Calculated properties

With PBEsol+DMFT, we obtain for NaLaNiCuAs2 in P-6m2 (2 + 2 superlattice) a maximum dynamically screened moment of a d shell in the paramagnetic state of 0.123 μ_B, a largest instantaneous d-shell moment m_inst of 0.997 μ_B and a QP mass enhancement of 1.299.

Calculations on Cu1 Pd1 Se2 Te2 in P2/m ((1+1) SL) with PBEsol+DMFT yield a maximum dynamically screened moment of a d shell in the paramagnetic state of 0.032 μ_B, a largest instantaneous d-shell moment m_inst of 0.877 μ_B and a QP mass enhancement of 1.013.